{"compound": "intermetallic MgMnCoPt", "space_group": "F-43m, cubic", "system": "at the lattice parameters of MgMnRhPt", "method": "MACE-MPA-0 (machine-learned potential)", "bulk modulus [GPa]": 105}
{"compound": "Sc2ZnGeN4", "space_group": "I-42m, tetragonal", "system": "at the lattice parameters of ZnGa2GeN4", "method": "N12", "bulk modulus [GPa]": 256}
{"compound": "Nb2VAu2", "space_group": "I4/mmm", "method": "r²SCAN", "bulk modulus [GPa]": 189}
{"compound": "intermetallic TiMo2", "space_group": "Fd-3m, cubic", "method": "MACE-MPA-0 (machine-learned potential)", "bulk modulus [GPa]": 207}
{"compound": "Lu3S4 (lutetium sulfide)", "space_group": "C2/m, monoclinic", "method": "PET-OMat-S (machine-learned potential)", "bulk modulus [GPa]": 60}
{"compound": "Ca7As3O2", "space_group": "I4/mmm", "method": "PBEsol", "bulk modulus [GPa]": 59}
{"compound": "intermetallic Au3Mg", "space_group": "I4/mmm, tetragonal", "method": "SevenNet-0 (machine-learned potential)", "bulk modulus [GPa]": 109}
{"compound": "Be2SnPbAs4", "space_group": "I-4", "method": "PET-OMAD-S (machine-learned potential)", "bulk modulus [GPa]": 61}
{"compound": "In3Ag2Co2Sb3 (indium silver cobalt antimonide)", "space_group": "P3m1, trigonal", "method": "r²SCAN", "bulk modulus [GPa]": 75}
{"compound": "intermetallic Ta2TiMo5", "space_group": "I4/mmm, tetragonal", "method": "PBEsol", "bulk modulus [GPa]": 242}
{"compound": "intermetallic LuRu", "space_group": "Pm-3m, cubic", "system": "at the lattice parameters of ScRu", "method": "PET-OMat-S (machine-learned potential)", "bulk modulus [GPa]": 195}
{"compound": "Co6Li2CdSi3 (cobalt lithium cadmium silicide)", "space_group": "Cmmm, orthorhombic", "method": "PET-OMat-S (machine-learned potential)", "bulk modulus [GPa]": 125}